Q: What does HSE06 + SOC give for YIrGe$_2$ (yttrium iridium germanide) (Immm)?
A: The intrinsic c-axis thermopower at 900 K is -26 μV/K.

Task: estimate the DFT-r2SCAN result for MoCo2Ni (I4/mmm).
Answer: elastic stiffness C11 411 GPa, elastic stiffness C12 68.8 GPa, elastic stiffness C13 193 GPa, elastic stiffness C33 265 GPa, elastic stiffness C44 157 GPa and elastic stiffness C66 22.2 GPa

Q: What does DFT-r2SCAN give for the 197Au Mössbauer spectrum of PtAg14Au (Amm2)?
A: The gold quadrupole splitting Δ is -1.46 mm/s, the EFG tensor eigenvalue V$_{zz}$ for Au is -13.8 ×10²¹ V/m² and the gold electric field gradient (EFG) asymmetry parameter is 0.01.

Q: What does r²SCAN with HSE06 band edges give for Tb on In's site in Ba3In2O6 (I4/mmm) (in the growth that favours it most)?
A: The formation energy (E$_F$ = E$_g$/2) is 0.12 eV.

Task: estimate the r²SCAN with HSE06 band edges result for a Cl-for-O substitution in In$_6$MoO$_{12}$ (indium molybdenum oxide) (R$\bar{3}$) (18f site at (0.02, 0.18, 0.88), most favorable growth conditions for the defect) (remark: further charges may be stable).
Answer: formation energy (E$_F$ = E$_g$/2) 0.24 eV

Q: What does DFT-r2SCAN give for the Ce-Pt-Al compound CePtAl$_2$ (Cmcm)?
A: The EFG tensor eigenvalue V$_{zz}$ for Pt is 9.08 ×10²¹ V/m² and the platinum electric field gradient (EFG) asymmetry parameter is 0.65.

Task: estimate the r²SCAN+rVV10 result for Nb$_3$SI$_3$Br$_3$Cl (P3m1).
Answer: energy above the ground-state hull 32 meV/atom

Q: What does DFT-r2SCAN give for Ta4NiPt (P4/mcc)?
A: The EFG tensor eigenvalue V$_{zz}$ for Pt is -12.6 ×10²¹ V/m² and the platinum electric field gradient (EFG) asymmetry parameter is 0.00.